* polar orthorhombic Hf₀.₅Zr₀.₅O₂ (space group 29) with cation-site La at 6.25% and compensating O vacancies on 1.56% of the O sublattice, coherently strained (111) film, +2% biaxial, disorder represented by one Hf₁₅Zr₁₅La₂O₆₃ quasirandom cell, single ferroelectric domain, 1-axis long, 3-axis parallel to the fluorite-referenced polarization: r²SCAN+rVV10 (remark: not checked against measurements) piezoelectric coefficient e33 -1.45 C/m2, piezoelectric coefficient e31 -2.87 C/m2, piezoelectric coefficient e32 -2.38 C/m2, piezoelectric coefficient e15 -0.39 C/m2, piezoelectric coefficient e24 0.67 C/m2
* titanium-doped ZrO₂ in the polar Pca2_1 phase, Ti on 6.25% of cation sites, coherently strained (111) film, -3% biaxial, disorder represented by one Zr₃₀Ti₂O₆₄ quasirandom cell, single ferroelectric domain, 1-axis long, 3-axis parallel to the fluorite-referenced polarization: DFT-PBEsol (remark: not checked against measurements) piezoelectric coefficient e33 -2.59 C/m2, piezoelectric coefficient e31 -1.29 C/m2, piezoelectric coefficient e32 -2.35 C/m2, piezoelectric coefficient e15 -0.21 C/m2, piezoelectric coefficient e24 0.89 C/m2
* wurtzite Al₀.₇₅Sc₀.₂₅N co-doped with Hf on 2.08% of cation sites and C on 2.08% of anion sites, stress-free, Al₃₅Sc₁₂HfCN₄₇ SQS supercell, one configuration, monodomain: DFT-HSE06 (remark: not checked against measurements) piezoelectric coefficient e33 2.44 C/m2, piezoelectric coefficient e31 -0.73 C/m2, piezoelectric coefficient e15 -0.25 C/m2, e31,eff of a substrate-clamped thin film -2.10 C/m2
* wurtzite-structure GaN containing 33.3 at.% magnesium and 16.7 at.% niobium relative to total cations, stress-free, Ga₂₄Mg₁₆Nb₈N₄₈ SQS supercell, one configuration, monodomain: DFT-HSE06 (remark: not checked against measurements) piezoelectric coefficient e33 1.60 C/m2, piezoelectric coefficient e31 -0.37 C/m2, piezoelectric coefficient e15 -0.17 C/m2, e31,eff of a substrate-clamped thin film -1.12 C/m2
* Hf-doped wurtzite AlN with Hf on 18.8% of cation sites and charge-compensating vacancies on 6.25% of cation sites, stress-free, Al₃₆Hf₉N₄₈ SQS supercell, one configuration, monodomain: DFT-r2SCAN (remark: not checked against measurements) piezoelectric coefficient e33 2.91 C/m2, piezoelectric coefficient e31 -0.44 C/m2, piezoelectric coefficient e15 -0.29 C/m2, e31,eff of a substrate-clamped thin film -1.81 C/m2
* Zn-substituted wurtzite GaN, 18.8% on cation sites, with 6.25% of N sites vacant to compensate, stress-free, Ga₃₉Zn₉N₄₅ SQS supercell, one configuration, monodomain: DFT-HSE06 (remark: not checked against measurements) piezoelectric coefficient e33 0.82 C/m2, piezoelectric coefficient e31 -0.42 C/m2, piezoelectric coefficient e15 -0.27 C/m2, e31,eff of a substrate-clamped thin film -0.66 C/m2
* polar orthorhombic ZrO₂ (space group 29) with cation-site Sc at 6.25% and compensating O vacancies on 1.56% of the O sublattice, coherently strained (001) film, -1% biaxial, disorder represented by one Zr₃₀Sc₂O₆₃ quasirandom cell, single ferroelectric domain, 1-axis long, 3-axis parallel to the fluorite-referenced polarization: r²SCAN+rVV10 (remark: not checked against measurements) piezoelectric coefficient e33 -1.11 C/m2, piezoelectric coefficient e31 -0.90 C/m2, piezoelectric coefficient e32 -1.75 C/m2, piezoelectric coefficient e15 -0.10 C/m2, piezoelectric coefficient e24 0.78 C/m2
* wz-GaN with a cation-site In concentration of 16.7%, (0001) film, 0% biaxial strain, one Ga₄₀In₈N₄₈ SQS, single-domain: r²SCAN+rVV10 (remark: not checked against measurements) piezoelectric coefficient e33 0.89 C/m2, piezoelectric coefficient e31 -0.48 C/m2, piezoelectric coefficient e15 -0.34 C/m2, e31,eff of a substrate-clamped thin film -0.73 C/m2
* wurtzite-structure AlN containing 25 at.% beryllium and 25 at.% germanium relative to total cations, stress-free, Al₂₄Be₁₂Ge₁₂N₄₈ SQS supercell, one configuration, monodomain: DFT-HSE06 (remark: not checked against measurements) piezoelectric coefficient e33 0.99 C/m2, piezoelectric coefficient e31 -0.34 C/m2, piezoelectric coefficient e15 -0.19 C/m2, e31,eff of a substrate-clamped thin film -0.58 C/m2
* polar orthorhombic ZrO₂ (space group 29) with cation-site Mn at 3.12% and compensating O vacancies on 1.56% of the O sublattice, unstressed, one Zr₃₁MnO₆₃ special quasi-random structure, single-domain, long axis labelled 1, positive 3 along the polarization relative to the fluorite parent phase: r²SCAN+rVV10 (remark: not checked against measurements) piezoelectric coefficient e33 -1.48 C/m2, piezoelectric coefficient e31 -1.49 C/m2, piezoelectric coefficient e32 -1.84 C/m2, piezoelectric coefficient e15 -0.22 C/m2, piezoelectric coefficient e24 0.70 C/m2
* polar orthorhombic (Pca21) HfO2 with Si on 6.25% of the cation sites, (111) film at 0% biaxial strain, one quasi-random Hf30Si2O64 cell, single domain, axis 1 the long one and 3 along the polarization as counted from fluorite: r²SCAN+rVV10 (remark: not checked against measurements) piezoelectric coefficient e33 -2.02 C/m2, piezoelectric coefficient e31 -2.56 C/m2, piezoelectric coefficient e32 -1.62 C/m2, piezoelectric coefficient e15 -0.62 C/m2, piezoelectric coefficient e24 0.70 C/m2
* wz-Al₀.₇₅Sc₀.₂₅N with a cation-site Ga concentration of 8.33%, (0001) film, +1% biaxial strain, one Al₃₂Sc₁₂Ga₄N₄₈ SQS, single-domain: r²SCAN+rVV10 (remark: not checked against measurements) piezoelectric coefficient e33 2.42 C/m2, piezoelectric coefficient e31 -0.66 C/m2, piezoelectric coefficient e15 -0.21 C/m2, e31,eff of a substrate-clamped thin film -1.98 C/m2
* wz-GaN with a cation-site La concentration of 33.3%, (0001) film, +1% biaxial strain, one Ga₃₂La₁₆N₄₈ SQS, single-domain: DFT-PBEsol (remark: not checked against measurements) piezoelectric coefficient e33 1.33 C/m2, piezoelectric coefficient e31 -0.96 C/m2, piezoelectric coefficient e15 -0.62 C/m2, e31,eff of a substrate-clamped thin film -1.62 C/m2
* wurtzite AlN with Mg on 16.7% of the cation sites and Zr on 16.7% of the cation sites, (0001) film at +1% biaxial strain, one quasi-random Al32Mg8Zr8N48 cell, single domain: DFT-PBEsol (remark: not checked against measurements) piezoelectric coefficient e33 2.86 C/m2, piezoelectric coefficient e31 -0.70 C/m2, piezoelectric coefficient e15 -0.25 C/m2, e31,eff of a substrate-clamped thin film -2.55 C/m2
* Sc-doped polar orthorhombic (Pca2_1) HfO₂ with Sc on 6.25% of cation sites, compensating vacancies on 1.56% and uncompensated vacancies on 3.12% of the O sites, unstressed, one Hf₃₀Sc₂O₆₁ special quasi-random structure, single-domain, long axis labelled 1, positive 3 along the polarization relative to the fluorite parent phase: DFT-r2SCAN (remark: not checked against measurements) piezoelectric coefficient e33 -1.37 C/m2, piezoelectric coefficient e31 -1.57 C/m2, piezoelectric coefficient e32 -1.30 C/m2, piezoelectric coefficient e15 -0.26 C/m2, piezoelectric coefficient e24 0.57 C/m2
* germanium-doped ZrO₂ in the polar Pca2_1 phase, Ge on 6.25% of cation sites, coherently strained (001) film, -1% biaxial, disorder represented by one Zr₃₀Ge₂O₆₄ quasirandom cell, single ferroelectric domain, 1-axis long, 3-axis parallel to the fluorite-referenced polarization: DFT-PBEsol (remark: not checked against measurements) piezoelectric coefficient e33 -1.49 C/m2, piezoelectric coefficient e31 -1.68 C/m2, piezoelectric coefficient e32 -2.06 C/m2, piezoelectric coefficient e15 -0.24 C/m2, piezoelectric coefficient e24 0.97 C/m2
* wurtzite ZnO with uncompensated vacancies on 2.08% of the O sites, stress-free, Zn48O47 cell, single domain: DFT-HSE06 (remark: not checked against measurements) piezoelectric coefficient e33 1.09 C/m2, piezoelectric coefficient e31 -0.53 C/m2, piezoelectric coefficient e15 -0.39 C/m2, e31,eff of a substrate-clamped thin film -1.04 C/m2
* wz-AlN with a cation-site Y concentration of 16.7%, (0001) film, -2% biaxial strain, one Al₄₀Y₈N₄₈ SQS, single-domain: DFT (LDA) (remark: not checked against measurements) piezoelectric coefficient e33 1.51 C/m2, piezoelectric coefficient e31 -0.87 C/m2, piezoelectric coefficient e15 -0.61 C/m2, e31,eff of a substrate-clamped thin film -1.49 C/m2
* polar orthorhombic (Pca21) Hf0.25Zr0.75O2 with Sc on 6.25% of the cation sites and compensating vacancies on 1.56% of the O sites, stress-free, one quasi-random Zr23Hf7Sc2O63 cell, single domain, axis 1 the long one and 3 along the polarization as counted from fluorite: DFT-PBEsol (remark: not checked against measurements) piezoelectric coefficient e33 -1.31 C/m2, piezoelectric coefficient e31 -1.30 C/m2, piezoelectric coefficient e32 -1.55 C/m2, piezoelectric coefficient e15 -0.21 C/m2, piezoelectric coefficient e24 0.72 C/m2
* polar orthorhombic Hf₀.₅Zr₀.₅O₂ (space group 29) with cation-site Lu at 6.25% and compensating O vacancies on 1.56% of the O sublattice, coherently strained (001) film, +2% biaxial, disorder represented by one Hf₁₅Zr₁₅Lu₂O₆₃ quasirandom cell, single ferroelectric domain, 1-axis long, 3-axis parallel to the fluorite-referenced polarization: DFT (LDA) (remark: not checked against measurements) piezoelectric coefficient e33 -1.95 C/m2, piezoelectric coefficient e31 -1.87 C/m2, piezoelectric coefficient e32 -1.57 C/m2, piezoelectric coefficient e15 -0.36 C/m2, piezoelectric coefficient e24 0.56 C/m2
* polar orthorhombic (Pca21) ZrO2 with Lu on 6.25% of the cation sites and compensating vacancies on 1.56% of the O sites, (111) film at -2% biaxial strain, one quasi-random Zr30Lu2O63 cell, single domain, axis 1 the long one and 3 along the polarization as counted from fluorite: r²SCAN+rVV10 (remark: not checked against measurements) piezoelectric coefficient e33 -1.94 C/m2, piezoelectric coefficient e31 -0.79 C/m2, piezoelectric coefficient e32 -1.92 C/m2, piezoelectric coefficient e15 -0.08 C/m2, piezoelectric coefficient e24 0.77 C/m2
* polar orthorhombic HfO₂ (space group 29) with cation-site Ca at 9.38% and compensating O vacancies on 4.69% of the O sublattice, unstressed, one Hf₂₉Ca₃O₆₁ special quasi-random structure, single-domain, long axis labelled 1, positive 3 along the polarization relative to the fluorite parent phase: DFT-r2SCAN (remark: not checked against measurements; the polar phase is strongly distorted; a more distorted form of the stress-free polar phase is lower) piezoelectric coefficient e33 -0.45 C/m2, piezoelectric coefficient e31 -0.08 C/m2, piezoelectric coefficient e32 -1.20 C/m2, piezoelectric coefficient e15 0.22 C/m2, piezoelectric coefficient e24 0.52 C/m2
* polar orthorhombic ZrO₂ (space group 29) with cation-site Gd at 6.25% and compensating O vacancies on 1.56% of the O sublattice, coherently strained (111) film, +2% biaxial, disorder represented by one Zr₃₀Gd₂O₆₃ quasirandom cell, single ferroelectric domain, 1-axis long, 3-axis parallel to the fluorite-referenced polarization: DFT-PBEsol (remark: not checked against measurements; functionals disagree widely) piezoelectric coefficient e33 -0.67 C/m2
* polar orthorhombic ZrO₂ (space group 29) with cation-site Ba at 3.12% and compensating O vacancies on 1.56% of the O sublattice, unstressed, one Zr₃₁BaO₆₃ special quasi-random structure, single-domain, long axis labelled 1, positive 3 along the polarization relative to the fluorite parent phase: DFT-r2SCAN (remark: not checked against measurements) piezoelectric coefficient e33 -1.42 C/m2, piezoelectric coefficient e31 -1.92 C/m2, piezoelectric coefficient e32 -2.05 C/m2, piezoelectric coefficient e15 -0.33 C/m2, piezoelectric coefficient e24 0.64 C/m2
* Be-substituted wurtzite Al₀.₆₇Sc₀.₃₃N, 6.25% on cation sites, with 2.08% of N sites vacant to compensate, stress-free, Al₂₉Sc₁₆Be₃N₄₇ SQS supercell, one configuration, monodomain: DFT-r2SCAN (remark: not checked against measurements) piezoelectric coefficient e33 2.43 C/m2, piezoelectric coefficient e31 -0.64 C/m2, piezoelectric coefficient e15 -0.26 C/m2, e31,eff of a substrate-clamped thin film -2.06 C/m2
* wz-ZnO with a cation-site Mg concentration of 33.3%, (0001) film, +2% biaxial strain, one Zn₃₂Mg₁₆O₄₈ SQS, single-domain: DFT (LDA) (remark: not checked against measurements) piezoelectric coefficient e33 1.88 C/m2, piezoelectric coefficient e31 -0.59 C/m2, piezoelectric coefficient e15 -0.41 C/m2, e31,eff of a substrate-clamped thin film -1.92 C/m2
* wurtzite-structure AlN containing 12.5 at.% lithium and 25 at.% silicon relative to total cations, stress-free, Al₃₀Si₁₂Li₆N₄₈ SQS supercell, one configuration, monodomain: DFT-HSE06 (remark: not checked against measurements) piezoelectric coefficient e33 1.51 C/m2, piezoelectric coefficient e31 -0.50 C/m2, piezoelectric coefficient e15 -0.27 C/m2, e31,eff of a substrate-clamped thin film -0.93 C/m2
* polar orthorhombic ZrO₂ containing Ge on 6.25% of cation sites and uncompensated V_O on 1.56% of O sites, unstressed, one Zr₃₀Ge₂O₆₃ special quasi-random structure, single-domain, long axis labelled 1, positive 3 along the polarization relative to the fluorite parent phase: DFT-HSE06 (remark: not checked against measurements) piezoelectric coefficient e33 -1.46 C/m2, piezoelectric coefficient e31 -1.94 C/m2, piezoelectric coefficient e32 -1.71 C/m2, piezoelectric coefficient e15 -0.48 C/m2, piezoelectric coefficient e24 0.72 C/m2
* polar orthorhombic ZrO₂ (space group 29) with cation-site Sr at 3.12% and compensating O vacancies on 1.56% of the O sublattice, coherently strained (001) film, 0% biaxial, disorder represented by one Zr₃₁SrO₆₃ quasirandom cell, single ferroelectric domain, 1-axis long, 3-axis parallel to the fluorite-referenced polarization: DFT (LDA) (remark: not checked against measurements) piezoelectric coefficient e33 -1.75 C/m2, piezoelectric coefficient e31 -1.00 C/m2, piezoelectric coefficient e32 -1.81 C/m2, piezoelectric coefficient e15 -0.15 C/m2, piezoelectric coefficient e24 0.71 C/m2
* wurtzite Al₀.₇₅Sc₀.₂₅N with 4.17% of the anions replaced by As, stress-free, Al₃₆Sc₁₂N₄₆As₂ SQS supercell, one configuration, monodomain: DFT (LDA) (remark: not checked against measurements) piezoelectric coefficient e33 2.20 C/m2, piezoelectric coefficient e31 -0.68 C/m2, piezoelectric coefficient e15 -0.28 C/m2, e31,eff of a substrate-clamped thin film -1.76 C/m2
* La,Ge-codoped polar orthorhombic (Pca2_1) ZrO₂ with La on 12.5% and Ge on 6.25% of the cation sites and compensating vacancies on 3.12% of the O sites, unstressed, one Zr₂₆La₄Ge₂O₆₂ special quasi-random structure, single-domain, long axis labelled 1, positive 3 along the polarization relative to the fluorite parent phase: r²SCAN+rVV10 (remark: not checked against measurements; the polar phase is strongly distorted; a more distorted form of the stress-free polar phase is lower) piezoelectric coefficient e33 -0.63 C/m2, piezoelectric coefficient e31 -0.67 C/m2, piezoelectric coefficient e32 -0.76 C/m2, piezoelectric coefficient e15 0.10 C/m2, piezoelectric coefficient e24 1.01 C/m2
* Al,Si-codoped polar orthorhombic (Pca2_1) ZrO₂ with Al on 6.25% and Si on 3.12% of the cation sites and compensating vacancies on 1.56% of the O sites, unstressed, one Zr₂₉Al₂SiO₆₃ special quasi-random structure, single-domain, long axis labelled 1, positive 3 along the polarization relative to the fluorite parent phase: DFT-PBEsol (remark: not checked against measurements; the polar phase is strongly distorted) piezoelectric coefficient e33 -1.40 C/m2, piezoelectric coefficient e31 -1.07 C/m2, piezoelectric coefficient e32 -1.68 C/m2, piezoelectric coefficient e15 -0.29 C/m2, piezoelectric coefficient e24 0.97 C/m2